{"compound": "PbBi", "space_group": "Fm-3m, No. 225", "system": "(001) face, d_slab = 9.6 Å", "method": "WC", "remark": "doubtful: it includes the strain energy of another functional's geometry", "surface energy γ [J m-2]": 0.34}
{"compound": "PdAuSn8", "space_group": "C222, No. 21", "system": "(010) face, d_slab = 17.4 Å", "method": "DFT (PBEsol)", "surface energy γ [J m-2]": 0.46}
{"compound": "InAlPSb", "space_group": "R3m", "system": "(11-20) surface, 4.3 Å film", "method": "DFT (PBE)", "remark": "doubtful: it includes the strain energy of another functional's geometry", "surface energy γ [J m-2]": 0.43}
{"compound": "Ge2STe", "space_group": "Cm", "system": "(010) surface, 8.0 Å film", "method": "DFT (PBEsol)", "surface energy γ [J m-2]": 0.30}
{"compound": "hcp La", "space_group": "P63/mmc", "system": "(0001) surface, 6.0 Å film", "method": "rev-vdW-DF2", "remark": "doubtful: it includes the strain energy of another functional's geometry", "surface energy γ [J m-2]": 0.75}
{"compound": "L12 LuGa3", "system": "(111) face, d_slab = 9.6 Å", "method": "WC", "remark": "doubtful: it includes the strain energy of another functional's geometry", "surface energy γ [J m-2]": 1.11}
{"compound": "AuInTe2", "space_group": "P3m1", "system": "(11-20) surface, 6.9 Å film", "method": "DFT (PBE)", "surface energy γ [J m-2]": 0.15}
{"compound": "anti-CdI2-type Ti2O", "space_group": "P-3m1, No. 164", "system": "(10-10) face, d_slab = 12.9 Å", "method": "PET-OMat-S (machine-learned potential)", "surface energy γ [J m-2]": 2.14}
{"compound": "GaAlAs2", "space_group": "Cm, No. 8", "system": "(010) face, d_slab = 8.0 Å", "method": "DFT-LDA", "remark": "doubtful: it includes the strain energy of another functional's geometry", "surface energy γ [J m-2]": 0.86}
{"compound": "K3BrI2", "space_group": "P-3m1, No. 164", "system": "(10-10) face, d_slab = 17.2 Å", "method": "PET-OMat-S (machine-learned potential)", "surface energy γ [J m-2]": 0.21}
{"compound": "cubic SrF2", "space_group": "Fm-3m", "system": "(110) surface, 10.2 Å film", "experiment": "SrF2 (fluorite, Fm-3m): surface energy 0.42 J/m² (controlled cleavage)", "method": "DFT (PBEsol)", "surface energy γ [J m-2]": 0.58}
{"compound": "GaAl2As3", "space_group": "Imm2, No. 44", "system": "(100) face, d_slab = 6.0 Å", "method": "DFT (PBE)", "remark": "doubtful: it includes the strain energy of another functional's geometry", "surface energy γ [J m-2]": 0.71}